compound  space group  case  theory  remark  surface energy [J/m2]
Zr$_2$MgAs$_2$(101) slab  #127  12.8 Å film  r2SCAN  -  1.6
Sb$_4$Te$_3$(11$\bar{2}$0) slab  #166  6.5 Å film  BEEF-vdW  -  0.4
Al$_2$SrH$_2$(11$\bar{2}$0) slab  #164  13.5 Å film  vdW-DF-C09  doubtful: it includes the strain energy of another functional's geometry  1.4
FeSc$_3$C$_4$(010) slab  #71  8.6 Å film  PBEsol  -  2.7
Ge$_3$SiC(010) slab  #8  3.7 Å film  optB88-vdW  doubtful: it includes the strain energy of another functional's geometry  0.8
Au3Sb2  Ibam  (010) surface, 22.7 Å film  PBEsol  -  0.5
Nb$_2$LaO$_6$(110) slab  #12  3.7 Å film  HSE06  doubtful: it includes the strain energy of another functional's geometry  0.8
GaZnAu$_2$La(100) slab  #119  8.6 Å film  HSE06  doubtful: it includes the strain energy of another functional's geometry  1.1
MnLiF$_4$(010) slab  #14  7.0 Å film  r2SCAN  -  0.5
Bi$_6$Ca$_8$Sr(0001) slab  #148  14.5 Å film  PBEsol  -  0.4
InCu$_3$Au$_2$(10$\bar{1}$0) slab  #189  8.5 Å film  PBEsol  -  1.2
Cs2IrCl4Br2  I4/mmm  (100) surface, 3.7 Å film  CHGNet 0.3.0 (machine-learned potential)  -  0.1